First-principles data

compound & system & method & remark & result \\
\hline
Si(100)-(2×1):F with one F per dimer atom & etch step F2(g) → F (on a further Si and a further Si) + F (on a further Si), with the surface's Si-Si parted (the first reaction of F2 near the C-Si back bond of (*Si)CF3; once the site has reacted with 2 F2; C in place of the reacting Si atom), 1.18 nm² surface cell & transition-state theory on HSE06-D3(BJ)//r²SCAN+rVV10 & r2SCAN+rVV10 missed its lab check on barriers; another bond may react more easily; the saddle may be that of another motion & log₁₀ of the barrier-crossing rate (s⁻¹ per free site) from the gas phase at 25 °C and 1 Torr 1.1; log₁₀ of the barrier-crossing rate (s⁻¹ per free site) from the gas phase at 250 °C and 1 Torr 2.0; log₁₀ of the barrier-crossing rate (s⁻¹ per free site) from the gas phase at 600 °C and 1 Torr 2.6 \\
amorphous SiO2 with a surface OH concentration of 4.1 × 10¹⁴ cm⁻² & etch step (*O)3Si(OH) + HBr(g) → (*O)3SiBr + H2O(g) (HBr replacing OH), 1.45 nm² cell, Si site starting with 1.59, 1.61, 1.64 and 1.65 Å bonds to O & transition-state theory on ωB97M-V//r²SCAN+rVV10 & r2SCAN+rVV10 missed its lab check on barriers; a lower path may exist; one patch of a glass that a learned potential made; one site of one small amorphous model; the surface is metastable, as it has a lower form & log10 r (r in s⁻¹ per free site) from the gas phase at 1 Torr, 25 °C -14.9; log10 r (r in s⁻¹ per free site) from the gas phase at 1 Torr, 250 °C -7.4; log10 r (r in s⁻¹ per free site) from the gas phase at 1 Torr, 600 °C -3.3; lg(k/s⁻¹) at 25 °C, reactant already adsorbed -10.1; lg(k/s⁻¹) at 250 °C, reactant already adsorbed -0.2; lg(k/s⁻¹) at 600 °C, reactant already adsorbed 5.1 \\